Simulation summary

compound  symmetry  case  functional  remark  theoretical band gap [eV]  expt.
w-BN(11-20)  -  film thickness 5.1 Å  HSE06@PBE  -  5.4  bulk BN (h-BN, P63/mmc): band gap 5.9 eV (approximate)
Li4SrN2  I41/amd  (110) surface, 5.3 Å film  DFT-PBEsol  -  0.0  -
monoclinic SnSi4C5  Cm, monoclinic  -  DFT-HSE06  -  1.2  -
orthorhombic CoPtAl2  Pmc21, orthorhombic  -  DFT-PBE  -  0.0  -
diamond cubic Si(111)  Fd-3m, cubic  H-capped slab of thickness 6.3 Å  DFT-HSE06  -  2.1  bulk Si (cubic, Fd-3m): band gap 1.12 eV (298 K)
Ni2Si  Pnma  -  PW91  -  0.0  band gap 0 eV (metallic, no gap)
monoclinic Hf2ZrSe6  C2/m, monoclinic  nanosheet, 1 ML  PBE+D3(BJ)  -  0.4  -
HfTiSiGeO8  I-4m2  -  HSEsol  -  4.3  -
rhombohedral Al2AsSb  R3m, rhombohedral  -  HSE06@PBE  -  1.0  -
rhombohedral GeSb2Te4  R3m, rhombohedral  nanosheet, 2 ML  DFT-r2SCAN  doubtful: so small a gap may close between the k-points  0.0  -
trigonal Ga3AlAs4  P3m1, trigonal  -  DFT-PBE  -  0.6  Ga0.75Al0.25As (alloy, F-43m): band gap 1.81 eV (film, 300 K, direct, reflectivity)
antifluorite Ca2Si  -  -  PBE0  -  1.7  Ca2Si (Pnma): band gap 0.9 eV (298 K, from conductivity slope or optical absorption edge, not stated which)